r²SCAN+SOC predicts that orthorhombic SnPb3C2Ge2 (Pmm2) (+1.6% biaxial strain in the (001) plane) has a volume of 24.4 Å³/atom.
HSE06 hybrid DFT gives trigonal TaVCN (P-3m1) a computed band gap of 0.00 eV.
r2SCAN meta-GGA gives rhombohedral InGa4NAs4 (R3m) (remark: without LO-TO splitting) a highest zone-center phonon frequency of 579 cm-1.
r2SCAN meta-GGA predicts that rhombohedral SrThBr6 (R-3) (+2% biaxial strain in the (0001) plane, other dimensions held) (remark: without LO-TO splitting) has a highest zone-center phonon frequency of 186 cm-1.
r2SCAN meta-GGA predicts that tetragonal Zr8Fe3Ge (P422) has a density of 6.915 g/cm³, a mean distance to the nearest neighbour of 2.735 Å, a lattice constant a of 6.628 Å, a lattice constant c of 5.303 Å and a mean distance from the Fe site to its 10 nearest neighbours of 2.772 Å.
HSE06 hybrid DFT gives orthorhombic Ru2CuNi (Pmm2) a density of states within about 0.2 eV of the Fermi level of 0.685 states/eV per atom and a mean Fermi velocity of 4.415 10⁵ m/s.
DFT-LDA predicts that cubic CaLaCoGa (F-43m) (remark: not the ground state) has a net magnetic moment of 0.00 μB/atom.
rVV10 gives trigonal InGaSTe (P-3m1) (-1.5% biaxial strain in the (0001) plane) a volume of 28.8 Å³/atom.
DFT (PBEsol) predicts that hexagonal Ni2GaSb (P-6m2) has a volume of 15.3 Å³/atom.
HSE06 hybrid DFT predicts that tetragonal TaTi3 (I4/mmm) (on the lattice of TaAl3) has a density of states within about 0.2 eV of the Fermi level of 0.991 states/eV per atom and a mean Fermi velocity of 3.795 10⁵ m/s.
DFT (PBEsol) gives cubic Ba2TlTaO6 (Fm-3m) (-0.8% uniaxial strain along [001]) a volume of 14.7 Å³/atom.
HSE03 gives orthorhombic Co3In2Ge2 (Immm) a density of states within about 0.2 eV of the Fermi level of 0.335 states/eV per atom.
MACE-MPA-0 (machine-learned potential) gives tetragonal Cu2SiO4 (I-42d) a lowest optical phonon at the zone centre (negative if imaginary) of 83.66 cm⁻¹.
r²SCAN+D4 gives rhombohedral InGaNAs (R3m) (-1% biaxial strain in the (0001) plane) an energy relative to the unstrained cell of 2.138 meV/atom and a mean in-plane stress, positive in tension of -1.861 GPa.
PET-OMat-S+D3(BJ) (machine-learned potential) predicts that cubic Be4SO7 (F-43m) has a bulk modulus of 194 GPa.
DFT (PBEsol) predicts that epsilon1-copper germanide (Pmmn) (+1.5% biaxial strain in the (001) plane, other dimensions held) has a computed band gap of 0.00 eV.